DFT results

With HSE06, we obtain for a Si dangling bond (backed by three O) near the interface of SiO2 on Si(111) (4.8 Å into the amorphous SiO2 from interface 2) (remark: one site in one model) an integrated spin density in charge state 0 of 1 μ_B, a d(Si–O), shortest bond of the Si atom, q = 0 of 1.61 angstrom, an IAO charge of the Si atom, charge state 0 of 1.40 e and a Hirshfeld spin population of the most spin-polarized atom, Si, charge state 0 of 0.69 μ_B.

Calculations on tetragonal (P42/nmc) HfO2 with Al on 3.12% of the cation sites, Gd on 3.12% of the cation sites and compensating vacancies on 1.56% of the O sites (stress-free, one quasi-random Hf30AlGdO63 cell) with PBEsol (remark: not checked against measurements; the tetragonal cell is distorted, and is tetragonal only on average) yield a direction-averaged optical permittivity of 5.04.

Calculations on C40 VSi2 (P6222) (averaged over orientations, single crystal with fully diffuse surfaces) with RPBE + a Boltzmann size-effect model (remark: not checked against measurements; its bulk resistivity comes from a calculation that missed its lab check) yield a resistivity at 295 K for a film thickness of 5 nm of 76.0 μΩ-cm, a resistivity at 295 K for a film thickness of 10 nm of 66.2 μΩ-cm, a resistivity at 295 K for a film thickness of 20 nm of 61.3 μΩ-cm and a resistivity at 295 K for a film thickness of 50 nm of 58.6 μΩ-cm.

With CCSD(T)//ωB97X-D3(BJ), we obtain for the oxidative addition reaction PtCl₂(CO) + NH₃ → PtH(NH₂)Cl₂(CO) in the gas phase (remark: the same calculation in ωB97M-V missed its lab check on activation energies; its basis overbinds saddles with such heavy atoms, so the barrier is probably too low) an activation enthalpy ΔH‡ at 298 K for the singlet pathway from isolated reactants of 34.1 kJ/mol.

With HSE06, we obtain for Ir at the Si position in 4H-carborundum (h configuration on the Si sublattice, M(q = 0) = 1 μ_B, M(q = -1) = 2 μ_B) an acceptor ionization energy (0/-1) of 2.30 eV and an acceptor level (0/-1) below E_c of 0.84 eV.

Calculations on the etch step *Hf + *NH2 + HF(g) + H2O(g) → *Hf-F + H2O(g) + NH3(g) (HF turning NH2 into NH3, with H2O as the proton's relay) on aminated monoclinic HfO₂(001) surface carrying 3.8 μ-NH₂ and 3.8 μ-OH groups per nm² (1.06 nm² slab cell) with ωB97M-V//r2SCAN+rVV10 (remark: not checked against measurements; a better way to the gas may need less; the surface is metastable, as it has a lower form) yield a total desorption energy of both gaseous products of 1.85 eV.

Calculations on C₂H₅* → C₂H₄* + H* on Si-terminated TiSi(210) (b < c < a) with rev-vdW-DF2 (remark: this method missed its lab check) yield a forward barrier E_a,fwd, referenced to the adsorbed reactant of 0.63 eV.

With HSE06 on r2SCAN+rVV10 geometries, we obtain for a slab model of the tetragonal Hf₀.₅Zr₀.₅O₂ (001) surface (P42/nmc, free-standing, 6 cation layers) (indices in the a, b, c = 3.6, 3.6, 5.2 Å setting, Hf/Zr alternating plane by plane, after adsorption of 2 HCl per side per 26 Å² cell) (remark: not checked against measurements) an E_surf (mean of both faces, relative to the crystal and free HCl at 0 K) of -0.1 J/m2, a formation energy relative to monoclinic P21/c bulk and gas-phase HCl at 0 K of 102.9 meV per cation, a ΔE_bulk of the parent phase relative to the m-phase (P21/c) of 124.3 meV per cation and a total-energy change on adsorption per HCl added to the pristine slab (negative if stabilizing) of -1.103 eV.

With r2SCAN+rVV10, we obtain for a wurtzite GaN(0001) capacitor with Zr-terminated ZrB₂(0001) electrodes under short-circuit boundary conditions (8 cation planes in the film, lattice mismatch taken up by straining the AlB₂-type ZrB₂, sharp-interface monodomain model) (remark: the same calculation in HSE06 missed its lab check; carriers spilled into the film in r2SCAN+rVV10, so barriers and fields reflect a pinned band edge, not the interface; in GaN, electron barriers came out too high and hole barriers too low) an electron barrier height for polarization directed away from the interface of -1.05 eV, a Schottky barrier for electrons Φ_Bn (P toward the contact) of 0.62 eV, a Φ_p (P pointing away from the interface) of 3.33 eV and a depth of the valence-band maximum below the electrode Fermi level (P toward the interface) of 1.66 eV.

Calculations on a vacant Al site in Al-Hf compound Al₃Hf (I4/mmm) (D0_22 phase, 2-fold Wyckoff position with site symmetry 4/mmm) with RPBE + dilute-defect thermodynamics with r2SCAN vibrations (remark: the same calculation in r2SCAN missed its lab check on diffusion in compounds) yield a lg c_d at thermal equilibrium, 400 °C, stoichiometric material, c_d per lattice site of -14.5, a log₁₀ of the thermal-equilibrium defect concentration per lattice site at 400 °C for an 0.2 at.% Al excess of -17.0 and a log₁₀ of the thermal-equilibrium defect concentration per lattice site at 400 °C for an 0.2 at.% Hf excess of -13.1.

With ωB97M-V with measured sublimation enthalpies and rev-vdW-DF2's formation energy of the solid, we obtain for the reaction 11/2 AlH3(N(CH3)3)(g) + TaF5(g) → Al3Ta(s) + 5/2 AlHF2(g) + 11/2 N(CH3)3(g) + 7 H2(g) (remark: this method missed its lab check) a ΔH_rxn(298 K) of -1.13 eV.

With harmonic transition-state theory on r2SCAN+rVV10//rev-vdW-DF2, we obtain for CH₃CCH* + O* -> CH₂CCH* + OH* on Mo (110) (remark: the same calculation in rev-vdW-DF2 missed its lab check on barriers) a log10 of the forward rate constant in s⁻¹ at 200 °C, per site at unit coverages of -5.1, a log10 of the forward rate constant in s⁻¹ at 300 °C, per site at unit coverages of -2.0, a log10 of the forward rate constant in s⁻¹ at 400 °C, per site at unit coverages of 0.2 and a log10 of the reverse rate constant in s⁻¹ at 300 °C, per site at unit coverages of 9.0.

Calculations on the Si vacancy on Rh/Si-terminated MnP-type RhSi(010) (ideal cut) with PBEsol + transition-state theory with r2SCAN vibrations (remark: the same calculation in r2SCAN missed its lab check on pure metals' adatoms; a lower path may exist) yield a log10 of the defect diffusion coefficient in cm²/s at 300 °C perpendicular to [100] of -13.7, a log10 [δ_sD_s (cm³/s)] across [100], 100 °C, stoichiometric compound of -39.3, a log10 [δ_sD_s (cm³/s)] across [100], 300 °C, stoichiometric compound of -28.6 and a log10 [δ_sD_s (cm³/s)] across [100], 400 °C, stoichiometric compound of -25.6.

With optB88-vdW//r2SCAN+rVV10, we obtain for the reaction RuO4 → RuO3* + O* at a full inhibitor layer of HCOOH (bound by HCOOH → CHO2* + ½ H2; 6.7 per nm²) on bare Cu(111) (1.48 nm² cell) (remark: not checked against measurements; a surface atom is drawn up, over an unknown barrier; an unconfirmed saddle; the inhibitors move aside, over an unknown barrier) a TS energy relative to separated reactants of -0.07 eV, an activation barrier from the adsorbed state of 1.02 eV and a change in transition-state energy due to the inhibitor (inhibited − uninhibited, most favorable site on each) of 1.82 eV.

With r2SCAN, we obtain for a complex of a S substitutional and a C substitutional in elemental silicon-I (charge 0, C3v symmetry, local vibrational mode: the only one, 2-fold degenerate) a Δω_harm (¹²C→¹³C at defect C) of -24.9 cm⁻¹.

Calculations on CH₂C(CH)CH₂* → CH₂C(C)CH₂* + H* on the Si-terminated tetragonal MoSi₂(112) surface with harmonic transition-state theory on r2SCAN+rVV10//rev-vdW-DF2 (remark: the same calculation in rev-vdW-DF2 missed its lab check on barriers) yield a 200 °C forward rate constant, log10(k/s⁻¹) of 0.6, a 300 °C forward rate constant, log10(k/s⁻¹) of 3.0, a 400 °C forward rate constant, log10(k/s⁻¹) of 4.6 and a log10 of the reverse rate constant in s⁻¹ at 300 °C, per site at unit coverages of 0.8.